Simulation summary

Calculations on Al$_2$Sc$_3$YN$_6$ (Cm, No. 8) with LDA (remark: doubtful: it includes the strain energy of another functional's geometry) yield a mixing energy relative to Sc$_2$AlN$_3$ and Y$_2$AlN$_3$ in the C2/m structure of 29.16 meV per atom.